Computed values

compound; space group; case; theory; remark; result
OsAl; Pm3̄m, #221; Ir at the Al position; r2SCAN; -; "Ir Bader charge -0.31 e; magnetic moment on the Ir atom 0.89 Bohr magnetons; Ω_rel 3.0 Å^3; shortest iridium-osmium distance 2.61 Å; shortest iridium-aluminum distance 3.00 Å"
Pd2Si; P-62m; Ir migration by the interstitial mechanism; r2SCAN; -; "Bader charge on Ir at the saddle point -0.95 e; μ(Ir) at the transition state 0 Bohr magnetons; V_rel (saddle point) 26.9 Å^3; shortest Ir–Si separation in the transition-state geometry 2.29 Å; shortest Ir–Pd separation in the transition-state geometry 2.63 Å"
single Ir interstitial in low-density amorphous SiO₂; -; q = +2, ensemble mean over amorphous models, lowest-energy site in each; r2SCAN; the glass is a bond-switching model; "q_Bader(Ir) 1.08 e; net spin moment 1 Bohr magnetons"
an extra Ir atom in amorphous La2Hf2O7; -; charge +1, mean over cells; r2SCAN; a learned potential made the glass; "Bader charge of iridium (Ir) at the beginning of the diffusion hop 0.41 e; total magnetization at the starting point of the migration path 0.0 Bohr magnetons; closest-atom distance from Ir at the starting site for migration 2.04 Å; host strain energy at the start of the migration path 1.41 eV"